Computed values

* tetragonal K4SSe [P4/mmm]: PET-MAD-S 1.6 (machine-learned potential) polycrystalline shear modulus in the Voigt-Reuss-Hill approximation 9.03 GPa, E_Hill 23.35 GPa, C11 30.70 GPa, C12 14.17 GPa, C13 11.53 GPa, C33 33.50 GPa
* RhAsTe [P213]: PET-OMAD-S (machine-learned potential) polycrystalline shear modulus in the Voigt-Reuss-Hill approximation 65.88 GPa, E_Hill 167.6 GPa, C11 235.2 GPa, C12 66.32 GPa, C44 55.77 GPa, Poisson's ratio νH in the Hill approximation 0.272
* orthorhombic W2TiCr3 [Amm2]: MACE-MPA-0 (machine-learned potential) polycrystalline shear modulus in the Voigt-Reuss-Hill approximation 81.57 GPa, E_Hill 220.4 GPa, Poisson's ratio νH in the Hill approximation 0.351, longitudinal sound speed in the polycrystalline material 5.585 km/s, speed of sound (shear waves, polycrystal) 2.677 km/s, ΘD (elastic) 372.8 K
* tetragonal La2N [P4/mmm]: SevenNet-0 (machine-learned potential) polycrystalline shear modulus in the Voigt-Reuss-Hill approximation 25.18 GPa, E_Hill 66.09 GPa, C11 84.94 GPa, C12 27.32 GPa, C13 48.94 GPa, C33 135.1 GPa
* W3Rh2Pt [P4/mmm]: SevenNet-0 (machine-learned potential) polycrystalline shear modulus in the Voigt-Reuss-Hill approximation 55.84 GPa, E_Hill 159.4 GPa, C11 514.8 GPa, C12 235.8 GPa, C13 331.8 GPa, C33 469.4 GPa
* orthorhombic Sr2HgAs2 [Cmc21]: PBEsol polycrystalline shear modulus in the Voigt-Reuss-Hill approximation 25.00 GPa, E_Hill 62.92 GPa, maximum phonon frequency at Γ (simulation cell) 172.2 cm⁻¹, Poisson's ratio νH in the Hill approximation 0.259, longitudinal sound speed in the polycrystalline material 3.501 km/s, speed of sound (shear waves, polycrystal) 1.998 km/s
* KAlSi [P63/mmc]: PET-OMAD-S (machine-learned potential) polycrystalline shear modulus in the Voigt-Reuss-Hill approximation 26.73 GPa, E_Hill 63.92 GPa, C11 117.8 GPa, C12 35.38 GPa, C13 3.95 GPa, C33 43.25 GPa
* monoclinic Sc2TaNbSe8 [C2]: PET-OMAD-S (machine-learned potential) polycrystalline shear modulus in the Voigt-Reuss-Hill approximation 30.76 GPa, E_Hill 80.26 GPa, Poisson's ratio νH in the Hill approximation 0.305, longitudinal sound speed in the polycrystalline material 4.191 km/s, speed of sound (shear waves, polycrystal) 2.221 km/s, ΘD (elastic) 263.4 K
* tetragonal AgNi7 [P4/mmm]: SevenNet-l3i5 (machine-learned potential) polycrystalline shear modulus in the Voigt-Reuss-Hill approximation 67.39 GPa, E_Hill 180.1 GPa, C11 301.6 GPa, C12 97.07 GPa, C13 158.7 GPa, C33 218.6 GPa
* Sn3As2S6 [P-3]: PET-OMat-S (machine-learned potential) polycrystalline shear modulus in the Voigt-Reuss-Hill approximation 14.68 GPa, E_Hill 38.47 GPa, C11 50.91 GPa, C12 27.25 GPa, C13 24.09 GPa, C33 51.44 GPa
* In4PAs3 [Pm]: PET-OMAD-S (machine-learned potential) polycrystalline shear modulus in the Voigt-Reuss-Hill approximation 25.59 GPa, E_Hill 66.53 GPa, Poisson's ratio νH in the Hill approximation 0.300, theoretical Vickers hardness (Hv, empirical model) 3.863 GPa, longitudinal sound speed in the polycrystalline material 4.076 km/s, speed of sound (shear waves, polycrystal) 2.178 km/s
* monoclinic Cd2Hg2SeSTe2 [Pm]: PBEsol polycrystalline shear modulus in the Voigt-Reuss-Hill approximation 13.76 GPa, E_Hill 37.65 GPa, maximum phonon frequency at Γ (simulation cell) 248.4 cm⁻¹, energy of mixing ΔE_mix (reference states: CdHgSeTe and CdHgSTe, both in space group Pm) 4.404 meV atom⁻¹, Poisson's ratio νH in the Hill approximation 0.368, longitudinal sound speed in the polycrystalline material 3.115 km/s
* Hf2Rh [I4/mcm]: MACE-MPA-0 (machine-learned potential) polycrystalline shear modulus in the Voigt-Reuss-Hill approximation 30.67 GPa, E_Hill 85.45 GPa, C11 211.0 GPa, C12 153.0 GPa, C13 79.42 GPa, C33 179.5 GPa
* trigonal BaCaMg2In2 [P-3m1]: PET-OMat-S (machine-learned potential) polycrystalline shear modulus in the Voigt-Reuss-Hill approximation 16.86 GPa, E_Hill 41.98 GPa, C11 62.99 GPa, C12 24.32 GPa, C13 8.92 GPa, C33 44.96 GPa
* monoclinic FePtNi10 [C2/m]: MACE-MPA-0 (machine-learned potential) polycrystalline shear modulus in the Voigt-Reuss-Hill approximation 93.16 GPa, E_Hill 243.9 GPa, maximum phonon frequency at Γ (simulation cell) 273.5 cm⁻¹, energy of mixing ΔE_mix (reference states: FeNi5 and PtNi5, both in space group Cmmm) 9.406 meV atom⁻¹, Poisson's ratio νH in the Hill approximation 0.309, longitudinal sound speed in the polycrystalline material 5.773 km/s
* rhombohedral ZnPbAs2 [R3m]: PET-OMat-S (machine-learned potential) polycrystalline shear modulus in the Voigt-Reuss-Hill approximation 21.27 GPa, E_Hill 55.19 GPa, C11 82.15 GPa, C12 33.70 GPa, C13 22.75 GPa, C33 86.17 GPa
* orthorhombic InAlAsBi [Pmmn]: PBEsol polycrystalline shear modulus in the Voigt-Reuss-Hill approximation 23.46 GPa, E_Hill 62.46 GPa, Poisson's ratio νH in the Hill approximation 0.331, longitudinal sound speed in the polycrystalline material 3.545 km/s, speed of sound (shear waves, polycrystal) 1.781 km/s, ΘD (elastic) 206.5 K
* CaBi2SnO6 [R3]: MACE-MPA-0 (machine-learned potential) polycrystalline shear modulus in the Voigt-Reuss-Hill approximation 23.21 GPa, E_Hill 63.29 GPa, C11 136.1 GPa, C12 96.95 GPa, C13 38.00 GPa, C33 105.4 GPa
* rhombohedral PtSn3S7Se [R3m]: PET-OMat-S (machine-learned potential) polycrystalline shear modulus in the Voigt-Reuss-Hill approximation 24.40 GPa, E_Hill 60.82 GPa, C11 69.89 GPa, C12 21.90 GPa, C13 22.07 GPa, C33 89.85 GPa
* In3GaSb4 [I-42m]: MACE-MPA-0 (machine-learned potential) polycrystalline shear modulus in the Voigt-Reuss-Hill approximation 19.67 GPa, E_Hill 51.23 GPa, C11 58.72 GPa, C12 35.23 GPa, C13 35.56 GPa, C33 58.15 GPa
* orthorhombic Al4NP3 [Amm2]: GFN1-xTB (tight binding) polycrystalline shear modulus in the Voigt-Reuss-Hill approximation 34.62 GPa, E_Hill 89.52 GPa, Poisson's ratio νH in the Hill approximation 0.293, theoretical Vickers hardness (Hv, empirical model) 5.228 GPa, longitudinal sound speed in the polycrystalline material 7.162 km/s, speed of sound (shear waves, polycrystal) 3.876 km/s
* monoclinic La4Rh4AgAu [C2/m]: PET-OMat-S (machine-learned potential) polycrystalline shear modulus in the Voigt-Reuss-Hill approximation 16.78 GPa, E_Hill 46.78 GPa, maximum phonon frequency at Γ (simulation cell) 174.3 cm⁻¹, energy of mixing ΔE_mix (reference states: La2Rh2Au and La2Rh2Ag, both in space group Cmmm) 0.907 meV atom⁻¹, Poisson's ratio νH in the Hill approximation 0.394, longitudinal sound speed in the polycrystalline material 3.283 km/s
* tetragonal Ba2HFI2 [P-4m2]: PBEsol polycrystalline shear modulus in the Voigt-Reuss-Hill approximation 17.64 GPa, E_Hill 44.79 GPa, C11 58.57 GPa, C12 24.15 GPa, C13 24.37 GPa
* monoclinic TiNbWN3 [Cm]: PET-OMAD-S (machine-learned potential) polycrystalline shear modulus in the Voigt-Reuss-Hill approximation 210.4 GPa, E_Hill 514.5 GPa, Poisson's ratio νH in the Hill approximation 0.223, longitudinal sound speed in the polycrystalline material 7.632 km/s, speed of sound (shear waves, polycrystal) 4.559 km/s, ΘD (elastic) 696.8 K
* tetragonal WRuCu2 [I-4m2]: PET-OMat-S (machine-learned potential) polycrystalline shear modulus in the Voigt-Reuss-Hill approximation 71.18 GPa, E_Hill 193.6 GPa, C11 266.9 GPa, C12 225.8 GPa, C13 183.4 GPa, C33 358.4 GPa
* tetragonal Sn2GeSi [P-4m2]: PBEsol polycrystalline shear modulus in the Voigt-Reuss-Hill approximation 33.46 GPa, E_Hill 83.67 GPa, C11 104.6 GPa, C12 23.10 GPa, C13 40.00 GPa, C33 86.92 GPa
* IrPtSn4 [P4/mmm]: SG4 polycrystalline shear modulus in the Voigt-Reuss-Hill approximation 40.34 GPa, E_Hill 109.2 GPa, C11 170.5 GPa, C12 98.51 GPa, C13 100.8 GPa, C33 172.7 GPa
* rhombohedral Y2Au3Si [R-3m]: PET-OMat-S (machine-learned potential) polycrystalline shear modulus in the Voigt-Reuss-Hill approximation 35.32 GPa, E_Hill 94.61 GPa, C11 150.6 GPa, C12 89.90 GPa, C13 61.23 GPa, C33 157.9 GPa
* monoclinic InGa2AlP3Sb [Cm]: PBEsol polycrystalline shear modulus in the Voigt-Reuss-Hill approximation 37.95 GPa, E_Hill 96.39 GPa, maximum phonon frequency at Γ (simulation cell) 389.8 cm⁻¹, energy of mixing ΔE_mix (reference states: In3AlP3Sb and Ga3AlP3Sb, both in space group R3m) 12.19 meV atom⁻¹, Poisson's ratio νH in the Hill approximation 0.270, theoretical Vickers hardness (Hv, empirical model) 5.731 GPa
* cubic V6PdSi [Pm-3]: PET-OMAD-S (machine-learned potential) polycrystalline shear modulus in the Voigt-Reuss-Hill approximation 90.40 GPa, E_Hill 235.1 GPa, C11 342.2 GPa, C12 123.5 GPa, C44 79.59 GPa, Poisson's ratio νH in the Hill approximation 0.300
* tetragonal Pd3Cd2 [I4/mmm]: PET-OMat-S (machine-learned potential) polycrystalline shear modulus in the Voigt-Reuss-Hill approximation 38.53 GPa, E_Hill 104.4 GPa, C11 155.1 GPa, C12 86.26 GPa, C13 113.7 GPa, C33 142.6 GPa
* monoclinic HgZnCd2SSe3 [Cm]: SevenNet-0 (machine-learned potential) polycrystalline shear modulus in the Voigt-Reuss-Hill approximation 14.00 GPa, E_Hill 38.24 GPa, maximum phonon frequency at Γ (simulation cell) 255.8 cm⁻¹, energy of mixing ΔE_mix (reference states: HgZn3SSe3 and HgCd3SSe3, both in space group Cm) 2.008 meV atom⁻¹, Poisson's ratio νH in the Hill approximation 0.366, longitudinal sound speed in the polycrystalline material 3.397 km/s